optB88-vdW//rev-vdW-DF2 run on F transfer to the surface (SiF₄* → SiF₃* + F*) on the Si-terminated NbSi₂(101̄2) slab with a preadsorbed Cl layer of 5.2 atoms nm⁻², in-plane cell area 1.53 nm² (remark: not checked against measurements) finished: energy change of the surface reaction, each species adsorbed on its own = -0.31 eV
RPBE//rev-vdW-DF2 run on reaction Al(dmap)I* → AlI* + dmap* on Al-terminated Ni2Al3(10-11), dmap: 1-dimethylamino-2-propoxide (remark: this method puts whole depositions too far uphill) finished: energy change of the surface reaction, each species adsorbed on its own = -0.24 eV
r²SCAN+rVV10//rev-vdW-DF2 run on decomposition of adsorbed hexafluoroacetylacetonate to adsorbed CF₃C(O)CC(CF₃)O and adsorbed H on Ir(100), hfac: hexafluoroacetylacetonate (remark: not checked against measurements) finished: energy change of the surface reaction, each species adsorbed on its own = -0.36 eV
rev-vdW-DF2 run on the reaction Rh(cod)(Cp)* → Rh(cyclo[CCHCHCHCH])(cod)* + H* on Rh(100), cod: 1,5-cyclooctadiene (remark: this method puts whole depositions too far uphill; an adsorbate's ring lies on the surface, and has nearly left its metal) finished: energy change of the surface reaction, each species adsorbed on its own = -2.26 eV
optB88-vdW//rev-vdW-DF2 run on the reaction Al(N(CH3)2)2* → Al(N(CH3)2)* + N(CH3)2* on Al/Rh-terminated RhAl(110) precovered with 11.9 Al per nm², 1.01 nm² cell (remark: this method puts whole depositions too far uphill) finished: energy change of the surface reaction, each species adsorbed on its own = -0.15 eV
rev-vdW-DF2//r²SCAN+rVV10 run on hydroxylated hexagonal La2O3(0001), with 10.0 OH per nm², etch step *La + *OH + HCl(g) → *La-Cl + H2O(g) (HCl turning OH into H2O), simulation cell of 1.20 nm² (remark: not checked against measurements; the surface has many forms, and lower ones may exist; the surface is metastable, as it has a lower form) finished: relative energy of the separated products (separated reactants = 0) = -1.19 eV, relative energy of the adsorbed product state (separated reactants = 0) = -1.50 eV
rev-vdW-DF2 on r²SCAN+rVV10 geometries run on amorphous SrTiO3, reaction Ti-O + HCl → Ti-Cl + H-O of one molecule with one Ti-O bond, at one 1.8 Å bond picked for a low transition state, with the attacked Ti bonded to 5 O, and the leaving O to 2 Ti and 1 Sr at angles of 95° and 143° to the bond (remark: the same calculation in r2SCAN+rVV10 missed its lab check on reaction energies; a learned potential made the glass; other bonds change too; the search is unsure in glasses with a metal; the molecule falls apart with no barrier; the attacked bond doesn't fully break) finished: net reaction energy E_rxn (reference: molecule in vacuum and empty glass matrix, negative values favorable) = -1.10 eV
r²SCAN+rVV10 run on HfAl₂O₅ in non-crystalline form, reaction Al-O + HCl → Al-Cl + H-O of one molecule with one Al-O bond, attack on Al bonded to 4 O, cleaving one typical 1.68 Å bond to O that bridges 2 Al at 139° (remark: this method missed its lab check on reaction energies; a learned potential made the glass; other bonds change too; the search is unsure in glasses with a metal; the molecule falls apart with no barrier; the attacked bond doesn't fully break) finished: net reaction energy E_rxn (reference: molecule in vacuum and empty glass matrix, negative values favorable) = 1.48 eV
optB88-vdW//rev-vdW-DF2 run on dissociation of adsorbed Si₃H₈ into adsorbed SiH₃SiH₂ and SiH₃ on the Ni/Si-terminated NiSi(111) surface bearing 2.6 PF₃ per nm², in-plane cell area 1.16 nm² (remark: not checked against measurements; an adsorbed state may be short-lived) finished: energy change of the surface reaction, each species adsorbed on its own = -1.31 eV
r²SCAN+rVV10 run on Sc₂O₃ in non-crystalline form, reaction Sc-O + HF → Sc-F + H-O of one molecule with one Sc-O bond, at one 2.18 Å bond chosen for a low-lying TS, where the attacked Sc has 7 O neighbors and the leaving O has 4 Sc, at 98°, 104° and 143° to the bond (remark: this method missed its lab check on reaction energies; a learned potential made the glass; other bonds change too; the search is unsure in glasses with a metal; the molecule falls apart with no barrier; the attacked bond doesn't fully break) finished: net reaction energy E_rxn (reference: molecule in vacuum and empty glass matrix, negative values favorable) = -1.31 eV
RPBE//rev-vdW-DF2 run on reaction AlH(CH3)2* → AlH(CH3)* + CH3* on Al/Ni-terminated NiAl(110) precovered with 3.0 Me-amd per nm², 1.64 nm² cell, Me-amd: N,N'-dimethylacetamidinate (remark: this method puts whole depositions too far uphill) finished: energy change of the surface reaction, each species adsorbed on its own = -0.68 eV
ωB97M-V//r²SCAN+rVV10 run on GaAs (111)B (clean, 2x2 reconstruction), reaction H2S(g) → SH* + H* (dissociative adsorption) at two atoms of one trimer (bare As and bare As), A = 1.66 nm² per surface cell (remark: not checked against measurements; other bonds change too) finished: reaction energy ΔE, separated reactants → product = 1.38 eV
r²SCAN+rVV10 run on InF₃(011̄2) slab, ligand transfer F* + AlCl(CH3)2 → CH3* + AlFCl(CH3), which hands CH3 to a top In atom (originally bonded to 6 F; already with 1 CH3 in place of as many F), surface area of 1.17 nm² per cell (remark: not checked against measurements; other bonds change too) finished: ΔE_r from isolated reactants to desorbed products = -0.05 eV, reaction energy with products still adsorbed, relative to the separated reactants = -2.27 eV, desorption energy of the product molecule = 2.22 eV
RPBE//rev-vdW-DF2 run on CH₃N(CH)CH₂(a) → CH₃N(CH)CH(a) + H(a) on RuAl(110)-Al/Ru (remark: not checked against measurements) finished: energy change of the surface reaction, each species adsorbed on its own = -0.30 eV
rev-vdW-DF2//r²SCAN+rVV10 run on Si₀.₅Ge₀.₅(100)-2×1 with one Cl saturating the dangling bond of each dimer atom, etch step (*Si)GeCl3 + *Si-Cl → *Si-*Si + GeCl4(g), where the two that stay were already bonded before the step (GeCl4 leaving, with a neighbour's Cl; once the site has reacted with 2 HCl), at the Ge atom initially coordinated to three Cl at 2.15, 2.15 and 2.15 Å and one Si at 2.43 Å, breaking the 2.43 Å bond, 1.22 nm² supercell (remark: r2SCAN+rVV10 missed its lab check on desorption; includes the strain of a crowded layer; may include the relief of strain in an etched pit; one random arrangement of the alloy) finished: reaction energy for infinitely separated products = 1.77 eV
rev-vdW-DF2 run on Al(CH₃)ClI* → Al(CH₃)Cl* + I* step on the (101) face of Al/Cu-terminated θ-CuAl₂ (remark: this method puts whole depositions too far uphill) finished: energy change of the surface reaction, each species adsorbed on its own = -0.09 eV
RPBE//rev-vdW-DF2 run on the reaction cyclo[C(CH3)(NCH3)N(CH3)SiH]* → SiHN(C(CH3)(NCH3))(CH3)* on Ni(111) (remark: not checked against measurements) finished: energy change of the surface reaction, each species adsorbed on its own = -0.95 eV
RPBE//r²SCAN+rVV10 run on clean InP(110) slab, etch step (*P)2(*PF)InF → the surface without it + InF(g) (InF leaving; once the site has reacted with 1 F2), surface area of 1.47 nm² per cell (remark: not checked against measurements) finished: E_rxn to the isolated products = 1.49 eV
optB88-vdW//rev-vdW-DF2 run on the reaction COH* → CO* + H* on Pt(111) (remark: not checked against measurements) finished: energy change of the surface reaction, each species adsorbed on its own = -0.47 eV
ωB97M-V//r²SCAN+rVV10 run on hydroxylated rutile SnO2(110), with 4.7 terminal OH and 4.7 bridging OH per nm², reaction O-H* + O-SnMe3* → (O)2SnMe2* + CH4 (later ligand exchange; following O-H* + SnMe4 → O-SnMe3* + CH4; the grafted Sn is bonded to one O of the surface), 1.29 nm² cell (remark: not checked against measurements; sensitive to the slab's thickness) finished: energy of reaction to the separated products = -0.11 eV, reaction energy, final state = products on the surface before desorption = -0.28 eV, desorption energy E_des (gaseous product) = 0.17 eV
rev-vdW-DF2//r²SCAN+rVV10 run on AlN(0001) surface with spectator H adatoms away from the reaction site, reaction C2H5* + H* → C2H6(g) (recombinative desorption) at two neighbouring top atoms (Al-C2H5 and Al-H), θ_H = 0.75 ML, cell area 1.00 nm² (remark: not checked against measurements) finished: energy of reaction to the separated products = 2.49 eV
rev-vdW-DF2 on r²SCAN+rVV10 geometries run on amorphous Al3O3N, reaction Al-N + NH3 → Al-NH2 + H-N of one molecule with one Al-N bond, at one 1.91 Å bond picked as typical, with the attacked Al bonded to 1 O and 3 N, and the leaving N to 4 Al at angles of 87°, 113° and 114° to the bond (remark: the same calculation in r2SCAN+rVV10 missed its lab check on reaction energies; a learned potential made the glass; other bonds change too; the search is unsure in glasses with a metal; the attacked bond doesn't fully break) finished: net reaction energy E_rxn (reference: molecule in vacuum and empty glass matrix, negative values favorable) = 2.06 eV
rev-vdW-DF2//r²SCAN+rVV10 run on GaF₃(011̄2) carrying one additional GaF₃ formula unit, ligand transfer F* + HCl → Cl* + HF, which hands Cl to the added Ga atom (originally bonded to 6 F), surface area of 2.01 nm² per cell (remark: not checked against measurements; a surface atom is also pulled from its site; the product has a lower form) finished: ΔE_r from isolated reactants to desorbed products = -0.17 eV, desorption energy of the product molecule = 1.22 eV
RPBE//r²SCAN+rVV10 run on Ge(111) with one F bonded to every outermost Ge atom, etch step (*Ge)GeF3 + Cl2(g) → *GeCl + GeClF3(g) (Cl2 breaking the last Ge-Ge back bond; once the site has reacted with 2 F2), surface area of 1.25 nm² per cell (remark: not checked against measurements; an adsorbed atom starts beneath the surface) finished: ΔE_r from isolated reactants to desorbed products = -2.57 eV
optB88-vdW//rev-vdW-DF2 run on the reaction SiClF3* → SiClF2* + F* on Si-terminated Mo5Si3(110) (remark: not checked against measurements) finished: energy change of the surface reaction, each species adsorbed on its own = -0.49 eV
rev-vdW-DF2 run on reaction RhCl(CO)* → RhCl* + CO* on Si-terminated MnP-type RhSi(011) (axes b < a < c) precovered with 3.8 Cl per nm², in-plane cell area 1.58 nm² (remark: this method puts whole depositions too far uphill) finished: energy change of the surface reaction, each species adsorbed on its own = 0.29 eV
optB88-vdW//rev-vdW-DF2 run on reaction Mo(CH2CHCH2)Cp(CO)2* → Mo(CH2CHCH2)Cp(CO)* + CO* on Mo(111) (remark: this method puts whole depositions too far uphill; an adsorbate's ring lies on the surface, and has nearly left its metal) finished: energy change of the surface reaction, each species adsorbed on its own = -0.41 eV
rev-vdW-DF2 on r²SCAN+rVV10 geometries run on Hf₂Si₂O₅N₂ in non-crystalline form, reaction Hf-O + HBr → Hf-Br + H-O of one molecule with one Hf-O bond, at a typical Hf–O–Hf linkage of 132°, breaking bond 1.97 Å, target Hf bonded to 4 O and 2 N, leaving O to 2 Hf (remark: the same calculation in r2SCAN+rVV10 missed its lab check on reaction energies; a learned potential made the glass; other bonds change too; the search is unsure in glasses with a metal; the molecule falls apart with no barrier; the attacked bond doesn't fully break) finished: net reaction energy E_rxn (reference: molecule in vacuum and empty glass matrix, negative values favorable) = 0.91 eV
RPBE//r²SCAN+rVV10 run on fluorinated α-Al2O3(0001), with 15.3 F per nm², ligand transfer F* + SiCl(CH3)3 → Cl* + SiF(CH3)3, which hands Cl to a top Al atom (originally bonded to 3 O and 3 F), 1.37 nm² cell (remark: not checked against measurements; a surface atom is also pulled from its site) finished: reaction energy with products still adsorbed, relative to the separated reactants = 1.45 eV
optB88-vdW//rev-vdW-DF2 run on reaction Zr(C2H5)Cp2Cl* → ZrCp2Cl* + C2H5* on Al-terminated D023-ZrAl3(110) (remark: this method puts whole depositions too far uphill) finished: energy change of the surface reaction, each species adsorbed on its own = -0.68 eV
rev-vdW-DF2 run on the reaction Al(hfac)I2* → AlI2* + hfac* on Al/Cu-terminated η2-CuAl(001) (axes b < c < a), hfac: hexafluoroacetylacetonate (remark: this method puts whole depositions too far uphill) finished: energy change of the surface reaction, each species adsorbed on its own = 0.14 eV
HSE06-D3(BJ)//r²SCAN+rVV10 run on fluorinated m-HfO₂(1̄11), F areal density 18.3 × 10¹⁴ cm⁻², ligand transfer F* + SiBr4 → Br* + SiFBr3, which hands Br to a top Hf atom (originally bonded to 5 F and 3 O), surface area of 1.31 nm² per cell (remark: not checked against measurements; the product has a lower form; the starting site has a lower form; the surface is metastable, as it has a lower form) finished: ΔE_r from isolated reactants to desorbed products = 1.00 eV, desorption energy of the product molecule = 1.08 eV